DFT results

AlZr3C (Cmcm), single hafnium impurity atom / r2SCAN / ΔH_sol(Hf): -0.02 eV / heat of solution of hafnium at its solubility limit: 0.08 eV / ΔV per Hf atom: -1.4 Å^3
CoNi3Si8 (Pm-3m), dilute Hf solute / r2SCAN / ΔH_sol(Hf): 0.32 eV / heat of solution of hafnium at its solubility limit: 2.20 eV / ΔV per Hf atom: 12.6 Å^3
Mo2V2C3 (C2/m), single hafnium impurity atom / r2SCAN / ΔH_sol(Hf): -1.34 eV / heat of solution of hafnium at its solubility limit: 0.63 eV / ΔV per Hf atom: 3.3 Å^3
Ti5N2 (C2/c), single hafnium impurity atom / r2SCAN / ΔH_sol(Hf): 0.09 eV / heat of solution of hafnium at its solubility limit: 0.18 eV / ΔV per Hf atom: 4.2 Å^3
ditungsten nitride (P63/mmc), single hafnium impurity atom / r2SCAN / ΔH_sol(Hf): -0.94 eV / heat of solution of hafnium at its solubility limit: 2.88 eV / ΔV per Hf atom: 4.1 Å^3